DFT-r2SCAN run on PuPt (Pm-3m) finished: atomic volume = 21.5 Å3/atom
WC run on YCuO3 (R-3c) finished: atomic volume = 10.6 Å3/atom